DFT results

- alpha-alumina (#167), Bi-for-Al substitution, charge -1, spin 1/2, about C3 symmetry, nucleus: Al with 6 O at 1.88 to 1.99 Å, 3.2 Å from the atom with the most spin: r2SCAN on HSE06 geometries quadrupole coupling constant C$_Q$(²⁷Al) 2.11 MHz, atomic spin population (Voronoi partitioning) 0.030 electrons
- AlN, $\mathrm{Au_{Al}}$ defect, charge -1, spin 1/2, about C3v symmetry, nucleus: Al with 4 N at 1.84 to 1.91 Å, 3.09 Å from the atom with the most spin, mean of 3 alike: r2SCAN on HSE06 geometries quadrupole coupling constant C$_Q$(²⁷Al) -2.97 MHz, atomic spin population (Voronoi partitioning) 0.004 electrons